Simulation summary

SOGGA gives Cu2Mo in C2/c, No. 15 a formation energy per atom of 0.30 eV per atom.
PBEsol predicts that W5AlTa4 in P4/mmm, No. 123 has a N(E) within ~0.2 eV of EF of 0.725 states/eV per atom, a shear modulus (VRH average) of 90.25 GPa, an isotropic Young's modulus in the Voigt–Reuss–Hill (VRH) scheme of 241.9 GPa, a single-crystal elastic constant C11 of 372.5 GPa, a single-crystal elastic constant C12 of 195.4 GPa and a single-crystal elastic constant C13 of 180.7 GPa.